Computed values

amorphous 75ZnO·14WO3·11SnO2 / r2SCAN (remark: a learned potential made the glass) / low-frequency dielectric constant 16.4
amorphous 52.7Ta2O5·47.3ZrO2 / r2SCAN (remark: a learned potential made the glass) / low-frequency dielectric constant 19.4
amorphous 19Nb2O5·8.3ZrO2·72.6TeO2 / r2SCAN (remark: a learned potential made the glass) / low-frequency dielectric constant 23.4
a-Ge24As32Te44 / r2SCAN (remark: a learned potential made the glass) / low-frequency dielectric constant 20.3
amorphous 50.4B2O3·49.6CaO / r2SCAN (remark: a learned potential made the glass) / low-frequency dielectric constant 7.58
amorphous 42.6Ta2O5·21.3Ga2O3·36.1ZnO / r2SCAN (remark: a learned potential made the glass) / low-frequency dielectric constant 16.6
a-Ge21Te35Se44 / r2SCAN (remark: a learned potential made the glass) / low-frequency dielectric constant 15.3
a-(In2O3)0.61(Al2O3)0.39 / r2SCAN (remark: a learned potential made the glass) / low-frequency dielectric constant 13.1